Q: What does PBEsol give for a 2D sheet of Pt2STe3?
A: The EA is 4.3 eV.

Q: What does PBEsol give for the (100) facet of Al2InSb3 [C2, no. 5] (thickness t = 13.3 Å)?
A: The EA is 4.1 eV.

Task: estimate the WC result for the (010) facet of aluminium tetraoxycarbide [Cmc2_1, no. 36] (thickness t = 8.6 Å).
Answer: EA 4.9 eV

Task: estimate the HSEsol+SOC result for the (010) surface of InAl4P4As [Imm2] (7.9 Å film).
Answer: EA 4.1 eV

Q: What does MGGAC give for the (110) facet of BaKSb [F-43m, no. 216] (thickness t = 11.5 Å)?
A: The EA is 1.6 eV.

Q: What does rVV10 give for a film, in (010) orientation, of thallium monofluoride (with a thickness of about 9 Å)?
A: The EA is 2.9 eV.

Q: What does rev-vdW-DF2 give for a 2D sheet of HfNAt [Pmmn, no. 59] (2 monolayers)?
A: The EA is 4.0 eV.

Task: estimate the HSE06 result for the (001) facet of InSeO3F [P-1, no. 2] (thickness t = 13.0 Å).
Answer: EA 3.4 eV

Task: estimate the HSEsol result for a 2D sheet of AsSeCl.
Answer: EA 4.5 eV

Task: estimate the r²SCAN result for the (10-10) facet of ZrMgSb2 [P-3m1, no. 164] (thickness t = 7.1 Å).
Answer: EA 4.7 eV

Task: estimate the HSE06 result for the (001) surface of V4AlSe8 [F-43m] (5.0 Å film) (remark: doubtful: the cells may be in different spin or electronic states, so their differences needn't come from the stated change).
Answer: EA 4.9 eV

Task: estimate the LDA result for the (010) surface of CsNa2F3 [Immm] (9.1 Å film).
Answer: EA 1.4 eV